Simulation summary

Sn4PbHgSe6 in C2/m was studied in BEEF-vdW (remark: doubtful: it includes the strain energy of another functional's geometry), where its alloy formation enthalpy from the C2/m parent compounds Sn₅HgSe₆ and Pb₅HgSe₆ equals 2.959 meV/atom.